Calculated properties

indium aluminum antimonide InAlSb2 [#122], V_Sb defect by DD-RSH-CAM -> transition level above valence band (+1/-1) 0.64 eV, transition level below conduction band (+1/-1) 0.78 eV, transition level above valence band (-1/-3) 1.14 eV, transition level below conduction band (-1/-3) 0.28 eV